Calculated properties

Task: estimate the DFT-r2SCAN result for YGa2AlN4 in I-4.
Answer: mass per unit volume 5.121 g/cm3, average nearest-neighbour interatomic distance 1.970 Å, lattice constant a 4.692 Å, c lattice constant 9.172 Å and avg. NN distance at the Y site (4 neighbors) 2.217 Å

Task: estimate the DFT-PBEsol result for trigonal V2Nb3MoC4 in P3m1.
Answer: mass per unit volume 7.291 g/cm3, average nearest-neighbour interatomic distance 2.100 Å, lattice constant a 3.039 Å, c lattice constant 14.94 Å and mean first-shell distance at the V site 2.070 Å

Q: What does LAK give for anti-ThCr2Si2-type La2BiO2 (remark: doubtful: it includes the strain energy of another functional's geometry)?
A: The formation energy from the elements is -3.0 eV/atom.

Q: What does AM05 give for orthorhombic LaCu2AsP in Cmmm (remark: doubtful: it includes the strain energy of another functional's geometry)?
A: The formation energy from the elements is -0.7 eV/atom.